DFT results

Q: What does GLLB-SC give for BaPbSn2O6 [Amm2] (biaxial ε∥ = +1%, (001) plane)?
A: The electron effective mass is 0.32 electron masses.

Task: estimate the r2SCAN+rVV10 result for C4H4N6S2 [C2/c] (pressure: 8 GPa) (remark: doubtful).
Answer: electron effective mass 2.72 electron masses